Nb14 Ta1 W1 [Cmmm, No. 65] | r2SCAN meta-GGA | spectral extent of optical hyperbolicity 0.00 eV | ⟨ε_2^inter⟩ (800–2500 nm) 13
Mo3 Nb1 Ta2 [P4/mmm, No. 123] | r2SCAN meta-GGA | spectral extent of optical hyperbolicity 0.00 eV | ⟨ε_2^inter⟩ (800–2500 nm) 31
Au3 Ca8 Rh2 [Cmmm, No. 65] | r2SCAN meta-GGA | spectral extent of optical hyperbolicity 0.00 eV | ⟨ε_2^inter⟩ (800–2500 nm) 36
Ag5 Ga4 Sr2 [Fmmm, No. 69] | r2SCAN meta-GGA | spectral extent of optical hyperbolicity 0.00 eV | ⟨ε_2^inter⟩ (800–2500 nm) 44
Ca1 Nb3 Se6 [P63/mcm, No. 193] | r2SCAN meta-GGA | spectral extent of optical hyperbolicity 0.10 eV | ⟨ε_2^inter⟩ (800–2500 nm) 0.06
Al2 Ni1 Rh1 [P4/mmm, No. 123] | r2SCAN meta-GGA | spectral extent of optical hyperbolicity 0.00 eV | ⟨ε_2^inter⟩ (800–2500 nm) 19
Ge1 Mg2 Pt1 Sr1 [I4mm, No. 107] | r2SCAN meta-GGA | spectral extent of optical hyperbolicity 0.00 eV | ⟨ε_2^inter⟩ (800–2500 nm) 16
Ag1 In2 Mg1 Sr1 [Imm2, No. 44] | r2SCAN meta-GGA | spectral extent of optical hyperbolicity 0.00 eV | ⟨ε_2^inter⟩ (800–2500 nm) 19
Cu1 Ga3 Yb1 [C2/m, No. 12] | r2SCAN meta-GGA | spectral extent of optical hyperbolicity 0.00 eV | ⟨ε_2^inter⟩ (800–2500 nm) 45
Co1 Cu1 P1 [P4/nmm, No. 129] | r2SCAN meta-GGA | spectral extent of optical hyperbolicity 0.00 eV | ⟨ε_2^inter⟩ (800–2500 nm) 23
CaPt2InGe [P4/nmm] | r2SCAN meta-GGA | spectral extent of optical hyperbolicity 0.00 eV | ⟨ε_2^inter⟩ (800–2500 nm) 34
Al3 Au4 Y2 Zn1 [P-4m2, No. 115] | r2SCAN meta-GGA | spectral extent of optical hyperbolicity 0.00 eV | ⟨ε_2^inter⟩ (800–2500 nm) 34